First-principles data

* CdPb2SSe2 (I4mm): r²SCAN+SOC (remark: doubtful: it includes the strain energy of another functional's geometry) E_form -0.58 eV per atom
* Zr3Sc2C4 (C2/m): vdW-DF2 (remark: doubtful: it includes the strain energy of another functional's geometry) E_form -0.86 eV per atom
* SnGe2Se6 (C2/c): PET-MAD-S 1.6+D3(BJ) (machine-learned potential) E_form -0.30 eV per atom
* Zn2Ge2SbAs3 (C2): MACE-MPA-0 (machine-learned potential) E_form -0.11 eV per atom